| Crystal | Symmetry | System | Functional | Remark | Isotropic hyperfine parameter a for zirconium-91 [MHz] |
|---|---|---|---|---|---|
| monoclinic ZrO2 | #14 | Cl-Sc pair (Cl(O)–Sc(Zr)), charge -1, spin 1/2, on the O site with 3 Zr at a mean 2.09 Å, about C1 symmetry, nucleus: Zr with 7 O at 2.05 to 2.30 Å, 5.6 Å from the atom with the most spin | DD-PBE0 on HSE06 geometries | hardly checked against measurements for such a metal; much of the isotropic part may be the PAW potential's error; the isotropic part is numerically unsure by about 3 MHz; the orbital term is left out, and may be large; the isotropic part lacks core polarization | -5.77 |
| low quartz (SiO2) | - | Ge-Zr pair (Ge(Si)–Zr(Si)), charge -1, spin 1/2, about C1 symmetry, nucleus: Zr with 5 O at 1.92 to 2.57 Å, part of the defect, 3.15 Å from the atom with the most spin | r2SCAN on HSE06 geometries | a lower, rearranged state exists; the isotropic part is numerically unsure by about 3 MHz; the isotropic part lacks core polarization; in a test radical the isotropic part was over 25% off the all-electron value | -3.19 |
| HfZrO4 | Pc | La on Zr's site next to Ti on Hf's site, polar orthorhombic phase, Hf and Zr in alternate (001) planes, charge 0, spin 1/2, about C1 symmetry, nucleus: Zr with 7 O at 2.03 to 2.29 Å, 2.17 Å from the atom with the most spin | r2SCAN on HSE06 geometries | a lower, rearranged state exists; the isotropic part is numerically unsure by about 3 MHz; the isotropic part lacks core polarization; in a test radical the isotropic part was over 25% off the all-electron value | 11.1 |
| m-HfO2 | - | Ca-Zr pair (Ca(Hf)–Zr(Hf)), charge -1, spin 1/2, about C1 symmetry, nucleus: Zr with 7 O at 1.95 to 2.30 Å, part of the defect, 3.83 Å from the atom with the most spin | HSE06 | this charge is never the stable one; the isotropic part is numerically unsure by about 3 MHz; the isotropic part lacks core polarization | 0.11 |